DFT results

W(CO)$_{6}$ on the Ti-ended clean TiN(111) slab, undissociated, 1.08 molecules/nm² by r2SCAN+rVV10 (remark: the slab's magnetism is unchecked; the slab's magnetism is probably much exaggerated) => shortest interfacial W-Ti bond, adsorbate W to substrate Ti 2.67 Å, shortest interfacial O-Ti bond, adsorbate O to substrate Ti 2.04 Å, shortest interfacial C-Ti bond, adsorbate C to substrate Ti 2.10 Å, largest change in tungsten-carbon bond length on adsorption 0.296 Å, largest change in carbon-oxygen bond length on adsorption 0.269 Å
WF$_{6}$/C54-TiSi$_{2}$(001), clean surface, undissociated, 0.64 molecules/nm² by r2SCAN+rVV10 (remark: the thin slab distorts; the surface is metastable, as it has a lower form; at best metastable, as a reacted form is lower in r2SCAN+rVV10) => shortest interfacial W-Ti bond, adsorbate W to substrate Ti 2.75 Å, shortest interfacial W-Si bond, adsorbate W to substrate Si 2.55 Å, shortest interfacial F-Ti bond, adsorbate F to substrate Ti 1.94 Å, largest change in tungsten-fluorine bond length on adsorption 0.316 Å